Calculated properties

Compound  Symmetry  Theory  Result
Zr3Te2Se  R32  SevenNet-0 (machine-learned potential)  aggregate shear-wave velocity V_S 2.263 km/s; elastic Debye temperature θ_D 265.1 K
CsBaBr3  No. 62  HISS  aggregate shear-wave velocity V_S 1.235 km/s; elastic Debye temperature θ_D 118.5 K
KNa2Au3SbAs  R3m  GGA-PBEsol  aggregate shear-wave velocity V_S 1.438 km/s; elastic Debye temperature θ_D 164.4 K
Fr2RbK3H6  Cm  GGA-PBEsol  aggregate shear-wave velocity V_S 1.613 km/s; elastic Debye temperature θ_D 179.2 K; direction-averaged hole mass m_h (harmonic mean) 0.701 m₀
Sr4PoS3  No. 221  PET-MAD-S 1.6 (machine-learned potential)  aggregate shear-wave velocity V_S 2.642 km/s; elastic Debye temperature θ_D 278.3 K
AlGeP  No. 156  GGA-PBEsol  aggregate shear-wave velocity V_S 3.720 km/s; elastic Debye temperature θ_D 443.8 K
MgZnY4Sc2N2  No. 139  HSE12s  aggregate shear-wave velocity V_S 3.757 km/s; elastic Debye temperature θ_D 449.1 K
Rb4PdPtSe4  C2/m  GGA-PBEsol  aggregate shear-wave velocity V_S 1.631 km/s; elastic Debye temperature θ_D 177.1 K
InGaAlN3  No. 36  GGA-PBEsol  aggregate shear-wave velocity V_S 3.872 km/s; elastic Debye temperature θ_D 557.0 K
V6Mo3AlZn2  No. 71  MACE-MPA-0 (machine-learned potential)  aggregate shear-wave velocity V_S 2.875 km/s; elastic Debye temperature θ_D 399.3 K
Y3Sc2InN6  P2/m  PET-MAD-S 1.6 (machine-learned potential)  aggregate shear-wave velocity V_S 4.422 km/s; elastic Debye temperature θ_D 613.9 K
Li6Br2ICl3  No. 1  PET-OMat-S+D3(BJ) (machine-learned potential)  aggregate shear-wave velocity V_S 1.604 km/s; elastic Debye temperature θ_D 190.3 K